Simulation summary

Task: estimate the r2SCAN ΔSCF on r2SCAN+rVV10 geometries result for a Cl atom (bonded to Cl, and to Si of the surface) of intact adsorbed Cl2 on pristine (0001) facet of β-phase Si3N4 (surface coverage 0.67 nm⁻²) (remark: not checked against measurements; the surface is metastable, as it has a lower form; at best metastable, as a reacted form is lower).
Answer: Cl 2p3/2 initial-state shift vs Cl bound to Cl in gaseous Cl2 1.43 eV

Q: What does r2SCAN ΔSCF on r2SCAN+rVV10 geometries give for a Cl atom (bonded to Hf) of intact adsorbed HfCl4 on clean Pd(111) surface (surface coverage 0.95 nm⁻²) (remark: not checked against measurements)?
A: The Cl 2p3/2 BE shift, initial-state part (adsorbate-free surface WF added, reference: Cl bonded to Hf in gas-phase HfCl4) is -1.05 eV.

Q: What does r2SCAN ΔSCF on r2SCAN+rVV10 geometries give for a Cl atom (bonded to W; Cl-W 2.27 Å; one of 2 alike) of intact adsorbed WCl5 on Mo(110), with half a layer of O in threefold hollows (2×1) (coverage 0.89 per nm²) (remark: not checked against measurements; partly dissociated, with a bond stretched by over 18%; at best metastable, as a reacted form is lower)?
A: The Cl 2p3/2 BE shift, initial-state part (adsorbate-free surface WF added, reference: Cl bonded to H in gas-phase HCl) is -0.28 eV.